DFT results

monoclinic (P21/c) HfO2 with Sr on 6.25% of the cation sites and Mo on 6.25% of the cation sites, stress-free, one quasi-random Hf28Sr2Mo2O64 cell by r²SCAN+rVV10 -> mean Born effective charge of Sr 2.64 e, mean Born effective charge of Hf 5.20 e, mean Born effective charge of Mo 6.46 e, mean Born effective charge of O -2.56 e
monoclinic HfO₂, space group P21/c, with Sr on 3.12% and W on 3.12% of cation sites, fully relaxed Hf₃₀SrWO₆₄ supercell, one special quasi-random structure by r²SCAN+rVV10 -> mean Born effective charge of Sr 2.62 e, mean Born effective charge of Hf 5.16 e, mean Born effective charge of W 6.70 e, mean Born effective charge of O -2.56 e